First-principles data

With rev-vdW-DF2, we obtain for an ultrathin sheet of bismuth telluride an ionization potential (IP) of 5.57 eV.
Calculations on a sheet of WS2 (two layers, parallel, S over S) with PBEsol0 yield an ionization potential (IP) of 6.31 eV.
Calculations on an ultrathin sheet of MoSSe with vdW-DF-C09 (remark: doubtful) yield an ionization potential (IP) of 5.44 eV.
Calculations on an ultrathin sheet of indium monoselenide (bilayer, parallel stacking, Se over Se) with PBE+D3(BJ) yield an ionization potential (IP) of 5.73 eV.
With vdW-DF-cx, we obtain for an ultrathin sheet of LuTlPI (parallel-stacked bilayer, Tl on top of Lu) (remark: doubtful) an ionization potential (IP) of 5.32 eV.
Calculations on an ultrathin sheet of platinum diselenide (two stacked monolayers, same orientation, selenium above deeper-lying selenium) with PBE+D3(BJ) yield an ionization potential (IP) of 4.79 eV.
Calculations on an ultrathin sheet of indium monosulfide (bilayer, 180° twist, S above a hollow site) with PBE+D3 yield an ionization potential (IP) of 6.08 eV.
With rev-vdW-DF2, we obtain for an ultrathin sheet of molybdenum disulfide (2L, θ = 180°, S atop Mo) an ionization potential (IP) of 5.63 eV.
With LDA, we obtain for an ultrathin sheet of SnSSe (remark: doubtful) an ionization potential (IP) of 6.44 eV.
With HSE06+D3(BJ), we obtain for an ultrathin sheet of gallium(II) sulfide (bilayer, 180° twist, S above a hollow site) an ionization potential (IP) of 6.47 eV.
With LDA, we obtain for a sheet of Bi2SeTe2 (two layers, turned 180°, Te over Te) an ionization potential (IP) of 5.35 eV.
Calculations on an ultrathin sheet of MoSeTe (2L, θ = 180°, Se atop Mo) with PBE+D3(BJ) (remark: doubtful) yield an ionization potential (IP) of 4.16 eV.